With r2SCAN meta-GGA, we obtain for a neutral Au_Ag center in triclinic Au₅Ag₄Zn₄ (No. 2) (26-site supercell) (remark: doubtful) a density of states within about 0.4 eV of the Fermi level of 0.296 states/eV per atom.
With r2SCAN+rVV10, we obtain for tetragonal TaNi₆Zn (No. 123) a density of states within about 0.4 eV of the Fermi level of 0.746 states/eV per atom.
With r2SCAN+D3(BJ), we obtain for an In_Zn center (8-fold site) in hexagonal CaCu₂Zn₉ (No. 191) (on 1 of 27 sublattice sites) a density of states within about 0.4 eV of the Fermi level of 0.225 states/eV per atom.
With DFT (PBEsol), we obtain for tetragonal Ta₂WMo₃N₄ (No. 99) a density of states within about 0.4 eV of the Fermi level of 0.305 states/eV per atom.